Calculated properties

r²SCAN+rVV10 gives a top In atom (originally bonded to 5 O) carrying 3 Cl and 1 PEt3 (the surface has 3 H on its O atoms) on bare bixbyite-type In₂O₃(111) (1.78 nm² slab cell) (remark: a state may be metastable) a Bader partial charge on the indium atom of 1.54 e, a total Bader charge of the ligands of -1.52 e, a Δz of the In atom (positive outward) of 2.38 angstrom, a shortest In-surface bond distance, d_min of 2.10 angstrom and a no. of In-surface bonds left of 1.